Simulation summary

amorphous GaZnO_x (Ga/Zn = 1/5), Zn atom (with a share of the trapped electrons; neighbours O at 1.92 and 1.95 Å; nearest metal Zn at 2.48 Å; 1.55 Å from the defect) at an O vacancy (charge 0; the missing O was bonded to 4 Zn; nearest metals Zn at 1.5 Å, Zn at 1.5 Å, Zn at 1.9 Å, Zn at 2.4 Å and Zn at 3.4 Å) by LAK ΔSCF on r²SCAN geometries (remark: not checked against measurements; a learned potential made the glass) -> core-level Zn 2p binding-energy shift (relative to its element's mean in the defect-free film) 0.56 eV